First-principles data

At the r2SCAN+rVV10 level, AsP3 (Pm) (at 600 K) shows a phonon thermal conductivity in the a direction inside one 100 nm grain of 3.1 W m-1 K-1, a lattice contribution to the thermal conductivity along b within one grain of size 100 nm of 7.2 W m-1 K-1 and a c-axis lattice thermal conductivity of a single 100 nm grain of 2.0 W m-1 K-1.
At the r2SCAN+rVV10 level, VO5P (P4/n) (T/K = 300) shows a phonon thermal conductivity in the a direction inside one 100 nm grain of 11 W m-1 K-1, a lattice contribution to the thermal conductivity along b within one grain of size 100 nm of 11 W m-1 K-1 and a c-axis lattice thermal conductivity of a single 100 nm grain of 2.1 W m-1 K-1.
At the r2SCAN level, ZnGa4As4S (R3m) (at 600 K) shows a phonon thermal conductivity in the a direction inside one 100 nm grain of 5.6 W m-1 K-1, a lattice contribution to the thermal conductivity along b within one grain of size 100 nm of 5.6 W m-1 K-1 and a c-axis lattice thermal conductivity of a single 100 nm grain of 3.8 W m-1 K-1.
According to r2SCAN, Tb2SrS4 (Pnma) (T/K = 600) has a phonon thermal conductivity in the a direction inside one 100 nm grain of 0.58 W m-1 K-1, a lattice contribution to the thermal conductivity along b within one grain of size 100 nm of 1.4 W m-1 K-1 and a c-axis lattice thermal conductivity of a single 100 nm grain of 0.80 W m-1 K-1.